First-principles data

crystal	symmetry	theory	number of electrons in occupied 5d states per Ir atom	occupied Ir 5d band centre relative to EF [eV]	number of electrons in occupied 5s states per In atom	occupied In 5s band centre relative to EF [eV]	number of electrons in occupied 5p states per In atom	occupied In 5p band centre relative to EF [eV]
Sr2Ir2InSi	P4mm, tetragonal	DFT-r2SCAN	8.2	-2.94	1.4	-6.05	2.7	-2.49